Relaxed structures from a DFT study of the reaction O-Ge(OMe)3* + Sb(SiMe3)3 → O-Ge(OMe)2(Sb(SiMe3)2)* + SiMe3(OMe) (ligand swap with a co-reactant; following O-H* + Ge(OMe)4 → O-Ge(OMe)3* + MeOH; the grafted Ge is bonded to one O of the surface) on α-cristobalite SiO2(101) with 4.9 single silanols per nm²

They can include metastable forms and reference structures, such as a clean host or a free molecule. Learned potentials proposed many of the starting structures, and made any amorphous part.

A slab (C8GeH39O66SbSi34), relaxed in r2SCAN+rVV10 with the first 40 atoms held:
149
Lattice="12.8567 0 0 -2.0524 12.6918 0 0 0 30" pbc="T T F"
H 7.08 2.814 6
H 3.353 5.987 6
H -0.375 9.16 6
H 8.755 12.333 6
H 1.73 0.184 6.474
H 10.859 3.357 6.474
H 7.132 6.53 6.474
H 3.405 9.703 6.474
O 5.86 1.102 7.332
O 2.133 4.275 7.332
O 11.262 7.448 7.332
O 7.535 10.621 7.332
Si 6.589 2.542 7.355
Si 2.862 5.715 7.355
Si -0.866 8.888 7.355
Si 8.264 12.061 7.355
Si 2.254 0.294 7.843
O 9.266 0.518 7.774
Si 11.383 3.467 7.843
O 5.539 3.691 7.774
Si 7.656 6.64 7.843
O 1.812 6.864 7.774
Si 3.929 9.813 7.843
O 10.942 10.037 7.774
O 0 2.816 7.898
O 9.129 5.989 7.898
O 5.402 9.162 7.898
O 1.675 12.335 7.898
Si 5.232 0.017 8.345
O 2.383 1.84 8.29
Si 1.505 3.19 8.345
O 11.512 5.013 8.29
Si 10.634 6.363 8.345
O 7.785 8.186 8.29
Si 6.907 9.536 8.345
O 4.058 11.358 8.29
O 7.806 2.577 8.414
O 4.078 5.75 8.414
O 0.351 8.923 8.414
O 9.48 12.096 8.414
Si 9.11 1.721 8.847
Si 5.378 4.891 8.849
Si 10.773 11.236 8.847
O 10.408 2.681 8.863
O 6.679 5.849 8.864
Si 1.65 8.067 8.859
O 2.955 9.019 8.863
O -0.775 12.187 8.867
O 5.239 0.64 9.834
O 1.539 3.826 9.827
O 10.673 7.009 9.821
O 6.91 10.169 9.831
O 8.962 1.145 10.349
O 5.202 4.291 10.338
O 10.502 10.65 10.324
O 1.468 7.516 10.368
O 0.129 2.132 11.248
O 9.193 5.353 11.211
Si 4.61 0.4 11.301
Si 0.889 3.562 11.274
Si 9.999 6.757 11.256
O 5.488 8.547 11.324
Si 6.287 9.954 11.302
O 1.807 11.662 11.32
O 3.592 1.608 11.648
O -0.148 4.755 11.612
O 8.98 7.956 11.6
O 5.303 11.179 11.665
Si 11.079 10.812 11.826
Si 9.46 1.388 11.869
Si 5.688 4.519 11.864
Si 1.944 7.7 11.909
O -0.309 10.166 11.886
O 7.159 3.9 12.125
O 3.416 7.076 12.131
O 10.916 0.761 12.16
O 9.578 2.958 12.224
O 5.809 6.089 12.204
O -1.636 12.371 12.223
Si 8.702 4.306 12.348
O 5.802 0.465 12.394
Si 12.483 1.074 12.374
O 2.04 3.588 12.408
O 11.152 6.743 12.391
Si 4.961 7.451 12.4
O 2.047 9.248 12.358
O 7.483 9.97 12.393
Si 1.166 10.61 12.386
Si -0.377 5.89 12.745
O 8.391 0.659 12.832
Si 3.373 2.747 12.783
O 4.645 3.751 12.83
O 0.895 6.881 12.837
Si 8.779 9.077 12.754
O 10.079 10.034 12.836
Si 5.083 12.326 12.784
O 8.915 4.982 13.822
O 1.046 11.285 13.834
O -0.099 1.708 13.855
O 5.141 8.01 13.912
H 0.821 1.663 14.156
O 3.055 2.103 14.235
H 9.819 4.931 14.163
O -0.729 5.178 14.173
H 6.038 8.225 14.195
O 8.437 8.347 14.171
O 4.925 11.666 14.242
H 8.718 7.43 14.264
H 6.563 2.306 14.359
H -0.276 4.351 14.366
H 7.825 11.671 14.475
H 1.705 11.233 14.562
H 3.732 1.533 14.65
H 9.489 12.062 14.92
H 9.012 1.949 14.958
H 3.559 9.312 15.224
C 6.108 2.211 15.35
H 10.71 2.262 15.311
C 8.518 11.749 15.315
O 5.326 1.016 15.446
H 5.443 3.06 15.509
C 9.75 1.981 15.759
H 8.635 10.756 15.753
Ge 4.155 12.181 15.763
O 2.722 11.123 15.879
H 1.98 9.228 16.041
C 2.956 9.714 16.041
H 6.897 2.227 16.107
H 9.459 2.754 16.471
Si 9.982 0.309 16.56
H 3.454 9.515 16.994
H 12.16 0.813 17.585
Sb 5.838 11.941 17.708
H 4.845 1.61 17.928
H 7.513 3.288 17.947
C 11.203 0.454 17.975
H 9.328 12.182 18.456
H 10.87 1.159 18.739
C 5.106 1.288 18.938
C 7.761 2.848 18.913
H 8.848 2.793 18.992
H 4.625 0.322 19.11
Si 6.956 1.178 19.182
H 4.682 2.005 19.646
H 7.408 3.535 19.689
C 7.341 0.623 20.93
H 8.417 0.519 21.09
H 4.824 12.354 21.156
H 6.968 1.358 21.649

A slab (C8GeH39O66SbSi34), relaxed in r2SCAN+rVV10 with the first 40 atoms held:
149
Lattice="12.8567 0 0 -2.0524 12.6918 0 0 0 30" pbc="T T F"
H 7.08 2.814 6
H 3.353 5.987 6
H -0.375 9.16 6
H 8.755 12.333 6
H 1.73 0.184 6.474
H 10.859 3.357 6.474
H 7.132 6.53 6.474
H 3.405 9.703 6.474
O 5.86 1.102 7.332
O 2.133 4.275 7.332
O 11.262 7.448 7.332
O 7.535 10.621 7.332
Si 6.589 2.542 7.355
Si 2.862 5.715 7.355
Si -0.866 8.888 7.355
Si 8.264 12.061 7.355
Si 2.254 0.295 7.843
O 9.267 0.518 7.774
Si 11.383 3.467 7.843
O 5.539 3.691 7.774
Si 7.656 6.64 7.843
O 1.812 6.864 7.774
Si 3.929 9.813 7.843
O 10.941 10.037 7.774
O 0 2.816 7.898
O 9.129 5.989 7.898
O 5.402 9.162 7.898
O 1.675 12.335 7.898
Si 5.232 0.017 8.345
O 2.383 1.84 8.29
Si 1.505 3.19 8.345
O 11.512 5.013 8.29
Si 10.634 6.363 8.345
O 7.785 8.186 8.29
Si 6.907 9.536 8.345
O 4.058 11.358 8.29
O 7.806 2.577 8.414
O 4.078 5.75 8.414
O 0.351 8.923 8.414
O 9.481 12.096 8.414
Si 9.11 1.721 8.846
Si 5.379 4.893 8.849
Si 10.775 11.236 8.846
O 10.407 2.681 8.863
O 6.68 5.849 8.863
Si 1.649 8.065 8.855
O 2.954 9.018 8.864
O -0.775 12.189 8.866
O 5.239 0.642 9.833
O 1.541 3.826 9.827
O 10.673 7.012 9.82
O 6.904 10.166 9.835
O 8.967 1.14 10.348
O 5.206 4.3 10.341
O 10.519 10.647 10.325
O 1.451 7.493 10.352
O 0.127 2.137 11.249
O 9.193 5.363 11.213
Si 4.611 0.408 11.301
Si 0.889 3.566 11.275
Si 10.002 6.765 11.257
O 5.493 8.551 11.346
Si 6.293 9.955 11.313
O 1.807 11.672 11.327
O 3.596 1.618 11.645
O -0.146 4.758 11.614
O 8.988 7.967 11.604
O 5.311 11.181 11.688
Si 11.093 10.816 11.827
Si 9.466 1.391 11.866
Si 5.694 4.53 11.866
Si 1.952 7.679 11.883
O -0.296 10.169 11.908
O 7.164 3.903 12.125
O 3.42 7.039 12.075
O 10.921 0.761 12.165
O 9.586 2.964 12.209
O 5.821 6.096 12.219
O -1.622 12.378 12.216
Si 8.707 4.31 12.346
O 2.075 9.233 12.298
O 5.806 0.476 12.391
Si 12.489 1.075 12.372
O 2.038 3.587 12.412
O 11.157 6.748 12.39
Si 4.946 7.446 12.403
O 7.493 9.976 12.399
Si 1.195 10.59 12.38
Si -0.372 5.897 12.744
O 8.396 0.672 12.835
Si 3.379 2.755 12.781
O 4.648 3.762 12.829
O 0.904 6.881 12.831
Si 8.792 9.085 12.761
O 10.088 10.049 12.838
Si 5.086 12.342 12.79
O 8.923 4.974 13.824
O -0.087 1.698 13.856
O 5.045 7.996 13.922
O 1.129 11.216 13.856
H 0.836 1.661 14.148
O 3.077 2.109 14.236
H 9.83 4.926 14.16
O -0.727 5.192 14.174
H 5.903 8.293 14.241
O 8.477 8.362 14.185
H 6.622 2.403 14.336
H 8.72 7.433 14.262
O 4.916 11.705 14.261
H -0.241 4.391 14.394
H 1.839 11.113 14.525
H 7.795 11.679 14.493
H 3.788 1.586 14.657
H 9.045 2 14.913
H 9.475 12.033 14.904
H 10.766 2.267 15.182
C 6.171 2.325 15.329
C 8.501 11.764 15.322
O 5.392 1.13 15.444
H 5.506 3.177 15.475
C 9.818 2.034 15.679
H 8.594 10.783 15.791
Ge 4.213 12.283 15.776
O 2.827 11.165 15.9
H 6.961 2.354 16.084
H 9.582 2.841 16.374
Si 10.027 0.386 16.53
H 1.227 10.478 16.955
C 1.981 11.261 17.042
H 1.48 12.233 17.089
H 12.243 0.865 17.478
H 7.768 3.529 17.788
Sb 5.87 12.138 17.759
C 11.289 0.545 17.909
H 4.981 1.945 17.882
H 2.549 11.1 17.965
H 9.402 12.284 18.416
H 10.997 1.284 18.658
H 9.081 3.004 18.846
C 7.998 3.116 18.771
C 5.259 1.731 18.915
Si 7.104 1.508 19.124
H 4.717 0.838 19.231
H 4.921 2.564 19.539
H 7.691 3.853 19.519
C 7.479 1.021 20.895
H 8.546 0.853 21.05
H 6.953 0.108 21.178
H 7.165 1.818 21.576
